First-principles data

Task: estimate the DFT-PBEsol result for Ge2SiC in Pmm2 (at 5 GPa).
Answer: density of states within about 0.4 eV of the Fermi level 0.143 states/eV per atom

In the lab, SnO2 (P42/mnm) shows a band gap of 3.5 eV (approximate).
Task: estimate the DFT-PBEsol result for tin(IV) oxide in C2/c, #15.
Answer: calculated band gap 1.17 eV

Q: What does CHGNet 0.3.0 (machine-learned potential) give for cadmium(II) sulfide in P6$_3$mc, #186?
A: The lowest optical phonon at the zone centre (negative if imaginary) is 23.11 cm⁻¹.

Q: What does PET-MAD-S 1.6 (machine-learned potential) give for BC2As in Pmm2 (+2% biaxial strain in the (100) plane, other dimensions held)?
A: The lowest optical phonon at the zone centre (negative if imaginary) is 356.5 cm⁻¹.

Q: What does DFT-PBE give for TiW$_4$ in C2/m, #12 (-2.25% uniaxial strain along [010])?
A: The longest distance from Ti to its first shell of neighbours is 2.799 Å and the mean transverse strain is 0.750 %.

Q: What does DFT-PBE give for Co$_3$Ni$_5$B$_4$ in Amm2, #38 (at 6 GPa)?
A: The calculated band gap is 0.00 eV.

Task: estimate the WC result for KLaTa$_2$O$_6$ in P4/mmm, #123 (on the lattice of KLaV2O6).
Answer: density of states within about 0.2 eV of the Fermi level 0.244 states/eV per atom

Q: What does DFT-PBE give for LiLaPbP$_2$ in Pmmm, #47?
A: The volume is 22.2 Å³ per atom.